## GaNi2Co5 (space group Amm2, orthorhombic), substitutional lead impurity at the gallium site (PbGa), substituted fraction x = 1/4
DFT (r2SCAN) results
substitution energy E_sub: 2.6 eV

## (110)-oriented V2Ga2O7 surface (space group C2/m, monoclinic), thickness t = 4.9 Å
r2SCAN+rVV10 results
valence band maximum below the vacuum level: 5.0 eV

## Hf2GeSb (space group R3m, rhombohedral), substitutional lead impurity at the antimony site (PbSb), substituted fraction x = 1/13
DFT (PBEsol) results
substitution energy E_sub: 1.6 eV

## La4In3 (space group R-3)
HSEsol results
computed E_gap: 0.0 eV

## AlCu3Ni4 (space group Pmm2, orthorhombic), substitutional mercury impurity at the aluminum site (HgAl), substituted fraction x = 1/4
DFT (r2SCAN) results
DOS within ~0.4 eV of EF: 0.799 states/eV per atom

## GaZn4Ba5 (space group P4/mmm, tetragonal)
DFT (r2SCAN) results
DOS within ~0.2 eV of EF: 0.703 states/eV per atom

## ScSH (space group P-6m2)
DFT (r2SCAN) results
V/N: 12 Å^3/atom

## SnCa4GeTe6 (space group C2/m, monoclinic)
DFT (r2SCAN) results
remark: doubtful: the cell and its end members may not have kept one structure
energy of mixing ΔE_mix (reference states: Ca2SnTe3 and Ca2GeTe3, both in space group Immm): 0.639 meV per atom

## (10-10)-oriented Na3Ba3As2Bi surface (space group P-62m, hexagonal), thickness t = 21.2 Å
DFT (PBEsol) results
valence band maximum below the vacuum level: 2.3 eV

## IrNiPd4 (space group Amm2)
MS-PBEl results
remark: doubtful: it includes the strain energy of another functional's geometry
energy of mixing ΔE_mix (reference states: IrNi5 and IrPd5, both in space group Amm2): -19.90 meV per atom

## Bi2Sb2Se3Te3 (space group C2/m, monoclinic), neutral tellurium on the bismuth site (TeBi), 30-atom simulation cell, with respect to the elemental phases
optB88-vdW results
remark: doubtful: it includes the strain energy of another functional's geometry
formation energy: 1.5 eV

## Lu2Si2O7 (space group C2/m), Li substituting for Si, 1 in 6
MACE-MPA-0 (machine-learned potential) results
substitution energy E_sub: 9.9 eV

## Y3CuAl3Ge2 (space group P31m), neutral Y vacancy, 27-atom cell
DFT (PBEsol) results
DOS within ~0.4 eV of EF: 0.421 states/eV per atom

## W6Ta5Hf (space group C2/m, monoclinic), neutral tantalum vacancy defect (VTa) (site 2 of 3), 24-atom simulation cell
HSEsol results
DOS within ~0.4 eV of EF: 0.768 states/eV per atom

## Pd3Au (space group I4/mmm)
DFT (r2SCAN) results
DOS within ~0.4 eV of EF: 1.387 states/eV per atom

## (100)-oriented Ni2PtMo surface (space group I-4m2, tetragonal), thickness t = 7.3 Å
PBEsol+DMFT results
maximum PM-phase persistent d-shell moment: 0.430 Bohr magnetons
largest unscreened (instantaneous) d-shell local moment: 1.914 Bohr magnetons
effective mass enhancement: 1.366

## ZnLiRbSe2 (space group I-4m2, tetragonal)
SCAN+rVV10 results
V/N: 24 Å^3/atom

## (11-20)-oriented Ba2PI surface (space group R-3m, rhombohedral), thickness t = 4.7 Å
DFT (r2SCAN) results
valence band maximum below the vacuum level: 3.1 eV

## MoSTe, Re substituting for Mo (8-fold site) in a sheet, 1 in 12
hybrid DFT (HSE06) results
computed largest gap near EF: 1.063 eV
computed E_gap (HOMO-LUMO): 0.000 eV

## (100)-oriented Zn4CdO5 surface (space group I-4, tetragonal), thickness t = 7.3 Å
WC results
remark: doubtful: it includes the strain energy of another functional's geometry
surface energy γ: 1.6 J m⁻²

## AlInPSb (space group P2221, orthorhombic)
PET-OMat-S (machine-learned potential) results
enthalpy of formation: -0.2 eV per atom

## AlIn2N2P (space group Imm2, orthorhombic)
DFT (PBEsol) results
enthalpy of formation: 0.0 eV per atom

## CuCoIrSi (space group F-43m, cubic), neutral cobalt vacancy defect (VCo), 32-atom simulation cell
DFT (PBEsol) results
average displacement of first-nearest-neighbor atoms away from the defect site: -0.057 Å
maximum displacement of a host atom from its unrelaxed position: 0.108 Å

## NbTa15 (space group Cmmm, orthorhombic), substitutional titanium impurity at the tantalum site (TiTa) (site 2 of 7), substituted fraction x = 1/45
optB88-vdW results
DOS within ~0.4 eV of EF: 1.383 states/eV per atom

## β-Y2NCl3, substitutional iodine impurity at the chlorine site (ICl) (site 2 of 3), substituted fraction x = 1/18
DFT (r2SCAN) results
substitution energy E_sub: 1.5 eV

## (010)-oriented AgScF4 surface (space group P21/c, monoclinic), thickness t = 12.9 Å
hybrid DFT (HSE06) results
electron affinity χ: 3.5 eV

## Ba2AuO4 (space group I4/mmm)
DFT (r2SCAN) results
enthalpy of formation: -1.8 eV per atom

## Be3ZnTe4 (space group P-43m), S substituting for Te, 1 in 32
DFT (PBEsol) results
computed largest gap near EF: 1.804 eV
computed E_gap (HOMO-LUMO): 1.804 eV

## Nb5Si4 (space group P63/mcm, hexagonal)
SG4 results
DOS within ~0.4 eV of EF: 0.530 states/eV per atom

## (010)-oriented BaHOBr surface (space group Pnma, orthorhombic), thickness t = 6.5 Å
SevenNet-l3i5 (machine-learned potential) results
surface energy γ: 0.3 J m⁻²

## SnPd6Te2 (space group P31m, trigonal)
hybrid DFT (HSE06) results
DOS within ~0.4 eV of EF: 0.367 states/eV per atom

## (100)-oriented AlPd2LaMg surface (space group P4/nmm, tetragonal), thickness t = 8.5 Å
r2SCAN+rVV10 results
workfunction: 3.7 eV